a free-standing (001) film of 6 cation layers cut from polar orthorhombic (Pca21) ZrO2, polar axis c, with 1 × (O replaced by 2 Cl) on each face per 27 Å² cell, faces named by its polarization as cut | r2SCAN+rVV10 (remark: not checked against measurements; the film left that phase as it relaxed, and what it became depends on the search) | excess stress per face along the cell's 5.06 Å edge (positive if tensile) -5.22 N/m | excess stress per face perpendicular to the cell's 5.06 Å edge (positive if tensile) -2.04 N/m | magnitude of the shear excess stress per face along the cell's 5.06 Å edge 1.44 N/m